DFT results

compound, symmetry, case, theory, remark, result
NbV₃O₁₀, P1, -, AM05, doubtful: it includes the strain energy of another functional's geometry, ΔH_mix relative to Nb₂O₅ (C2/c) and V₂O₅ (C2/c) 4.501 meV/atom
MnAsS₄, C2/m, "freestanding sheet, thickness 1 layer", LDA, doubtful: it includes the strain energy of another functional's geometry, formation energy -0.37 eV/atom
Sn2STe, Pmc21, -, vdW-DF3-opt1, doubtful: it includes the strain energy of another functional's geometry, formation energy -0.39 eV/atom
ordered Mg₀.₂Cd₀.₈Te, R3m, "antimony replacing tellurium (Sb_Te) (site 4 of 5), 1 out of 20", HSE06, doubtful, calculated maximum gap around the Fermi energy 1.403 eV
ordered Cd₀.₂₅Zn₀.₇₅Se₀.₇₅Te₀.₂₅(112̄0) surface, P3m1, 4.1 Å thick film, r2SCAN, -, calculated electronic band gap 3.02 eV
Li₂PtO₃(010) surface, C2/m, 9.0 Å thick film, HSE06, -, ionization energy 6.01 eV
HfTi₅N₆, P4/mmm, "oxygen replacing nitrogen (O_N) (site 3 of 4), 1 out of 24", PBEsol, -, substitution energy -1.63 eV
Gd₆FeBi₂, P6̄2m, "cadmium replacing bismuth (Cd_Bi), 1 out of 6", PBEsol, doubtful, unit-cell edge length a 8.310 angstrom; c lattice constant 4.098 angstrom; average distance from the dopant site to its 9 nearest neighbors 3.257 angstrom; per-atom volume change ΔV/V0 -0.504 %